Computed values

1. tetragonal BeAgNaSiS4 (space group #82): r²SCAN volume 20 Å³ per atom
2. Li6Zn4Si3O13 (space group P63): HSE calculated least direct gap 5.19 eV, density 3.66 g/cm³, energy above competing phases 26 meV/atom
3. hexagonal YCe2 (space group #191): r²SCAN energy of formation 0.1 eV per atom
4. orthorhombic Sr4NaSiS4 (space group #50): r²SCAN net moment 0.0 μB per atom
5. monoclinic RhMnTe4 (space group #10): r²SCAN calculated band gap 0.0 eV
6. hexagonal MoNb3TmS8 (space group #194): r²SCAN shear modulus 52 GPa, Young's modulus 129 GPa
7. monoclinic PtTa2S6 (space group #9): r²SCAN+rVV10 net moment 0.0 μB per atom
8. Mg5TeSe3S (space group R3m), (10-14) surface: r²SCAN+rVV10 surface energy 0.7 J/m²
9. triclinic Ag7Se4O12 (space group #1): r²SCAN shear modulus 10 GPa, Young's modulus 29 GPa
10. cubic ordered Mg0.5Hg0.5Te (space group #216), neutral mercury vacancy defect (v_{Hg}): r²SCAN+rVV10 change of the net moment by a vacancy 0.00 μB
11. YMgSi2Te6 (space group R3): r²SCAN+rVV10 volume 31 Å³ per atom
12. cubic CuPt6IrSi4 (space group #215): r²SCAN density 14.07 g/cm³, energy above competing phases 32 meV/atom, cohesive energy 5.99 eV/atom, states at Fermi level 0.28 per eV per atom
13. CsCuP2S6 (space group I4/mcm): r²SCAN volume 29 Å³ per atom
14. Rb2LiCuMg2Te4 (space group C222): G0W0 with spin-orbit coupling calculated band gap 3.2 eV
15. monoclinic Ga16Ni7SeS32 (space group #12): r²SCAN+rVV10 bulk modulus 45 GPa
16. 1T-HfSe2 (space group P-3m1): r²SCAN+D4 bulk modulus 31 GPa
17. NiSi (space group P6/mmm): r²SCAN density 5.76 g/cm³, energy above competing phases 69 meV/atom, cohesive energy 5.07 eV/atom, states at Fermi level 0.36 per eV per atom [lab value: NiSi (B31 (MnP type), Pnma): density 5.86 g/cm³]
18. ferroelectric lithium metatantalate (space group #161): an optimally tuned hybrid (PBE-based, with a spin-orbit correction) calculated excess of the least direct gap over the band gap, by the optimally tuned hybrid 0.02 eV
19. orthorhombic AgAc3S2(010) surface (space group #63): r²SCAN+rVV10 work function 1.8 eV
20. tetragonal CuKSe2 (space group #127): r²SCAN volume 26 Å³ per atom
21. rhombohedral MgTlLiNaSbSe4(10-17) surface (space group #160): r²SCAN+rVV10 surface energy 0.4 J/m²
22. rhombohedral Ta2Zn2LiF15 (space group #167): HSE calculated least direct gap 6.25 eV, calculated band gap with spin-orbit coupling 6.10 eV
23. MgScTi2CN3 (space group P4/mmm): r²SCAN density 4.46 g/cm³, energy above competing phases 127 meV/atom, cohesive energy 6.09 eV/atom, states at Fermi level 0.06 per eV per atom
24. orthorhombic MoYO3 (space group #62): r²SCAN+U+rVV10 shear modulus 73 GPa, Young's modulus 194 GPa